Formula, Space group, Case, Method, "Distance from the Au atom to its nearest neighbour, S (charge +1) [Å]", Displacement of the Au atom from the lattice site (charge +1) [Å], "Distance from the Au atom to its nearest neighbour, S (charge 0) [Å]", Displacement of the Au atom from the lattice site (charge 0) [Å], "Distance from the Au atom to its nearest neighbour, S (charge -1) [Å]", Displacement of the Au atom from the lattice site (charge -1) [Å]
Ge4SeS3, "P-1, triclinic", "Au dopant on a Ge site, an ordered alloy, on the 2i site with 2 S + 1 Se neighbours at a mean 2.48 Å", HSE06, 2.36, 0.88, 2.32, 0.92, 2.30, 1.06